First-principles data

Compound & Space group & Case & Functional & Remark & Result \\
\hline
monoclinic NiFe$_2$Se$_4$ & No. 12 & -0.75% biaxial strain in the (001) plane & DFT-LDA & - & density of states within about 0.2 eV of the Fermi energy 0.998 states/eV per atom; near-E$_F$ spin polarization -40.28 %; largest local spin magnetic moment μ$_{spin}$ 1.879 Bohr magnetons \\
trigonal Sn$_2$ZrS$_3$Te$_3$ & No. 156 & - & r2SCAN meta-GGA & - & density of states within about 0.2 eV of the Fermi energy 0.200 states/eV per atom \\
orthorhombic CoZn & No. 59 & on the lattice of PdZn & vdW-DF-cx & - & density of states within about 0.2 eV of the Fermi energy 0.935 states/eV per atom; average band velocity magnitude at E$_F$ 2.711 10⁵ m/s; near-E$_F$ spin polarization -59.21 %; largest local spin magnetic moment μ$_{spin}$ 1.537 Bohr magnetons \\
tetragonal Gd$_2$Ni$_2$In & No. 127 & - & r2SCAN meta-GGA & - & density of states within about 0.2 eV of the Fermi energy 0.734 states/eV per atom; near-E$_F$ spin polarization 3.33 %; largest local spin magnetic moment μ$_{spin}$ 7.138 Bohr magnetons \\
trigonal Mg$_2$ZnS$_2$Te & No. 156 & - & r2SCAN meta-GGA & - & density of states within about 0.2 eV of the Fermi energy 0.082 states/eV per atom \\
Bi & Pnma & started as P21/m & PBEsol+D3(BJ) & doubtful: the k-mesh, or the interpolation on it, may be too coarse & density of states within about 0.2 eV of the Fermi energy 0.446 states/eV per atom; average band velocity magnitude at E$_F$ 6.080 10⁵ m/s \\
tetragonal TiVO$_4$ & No. 119 & - & LAK & - & density of states within about 0.2 eV of the Fermi energy 0.544 states/eV per atom; near-E$_F$ spin polarization 100 %; largest local spin magnetic moment μ$_{spin}$ 1.052 Bohr magnetons \\
Sn6AlGaN2 & Amm2 & - & MS1 & doubtful & density of states within about 0.2 eV of the Fermi energy 0.373 states/eV per atom \\
V2SiGe & Fm-3m & at 12 GPa & optB88-vdW & - & density of states within about 0.2 eV of the Fermi energy 1.089 states/eV per atom; average band velocity magnitude at E$_F$ 3.120 10⁵ m/s \\
Ti3C2N & Immm & at 3 GPa & DFT (PBEsol) & - & density of states within about 0.2 eV of the Fermi energy 0.259 states/eV per atom \\
orthorhombic YSc$_2$Si$_4$ & No. 71 & - & r2SCAN meta-GGA & - & density of states within about 0.2 eV of the Fermi energy 0.308 states/eV per atom; shear modulus (VRH average) 68.95 GPa; polycrystalline Young's modulus (Hill) 169.4 GPa; isotropic Poisson ratio (VRH) 0.229; speed of sound (longitudinal, polycrystalline) 7.228 km/s; transverse sound velocity v$_t$ of the polycrystalline aggregate 4.288 km/s \\
monoclinic Sb$_2$RuTiO$_6$ & No. 12 & - & r2SCAN meta-GGA & - & density of states within about 0.2 eV of the Fermi energy 0.165 states/eV per atom \\